- KRbCdZn2Se4 (Cm): optB88-vdW (remark: doubtful) hole mass (harmonic mean over directions) 0.738 m_e
- PbPtO₄ (I4₁md): r2SCAN-L (remark: doubtful) hole mass (harmonic mean over directions) 2.504 m_e
- Ca₂ThTe₄ (Cmmm): r²SCAN hole mass (harmonic mean over directions) 1.028 m_e
- Al4GeSb2Te (I-42m): LDA hole mass (harmonic mean over directions) 0.195 m_e
- ordered Mg₀.₅Hg₀.₂₅Zn₀.₂₅Se (Pmm2): LDA (remark: doubtful) hole mass (harmonic mean over directions) 0.300 m_e
- ScGaAlN3 (Imm2): LDA hole mass (harmonic mean over directions) 0.497 m_e
- K2PbBr4 (C2/m): TPSS (remark: doubtful) hole mass (harmonic mean over directions) 1.009 m_e
- LuInOSe₂ (P4/nmm): r2SCAN+D3(BJ)-ATM (remark: doubtful) hole mass (harmonic mean over directions) 0.814 m_e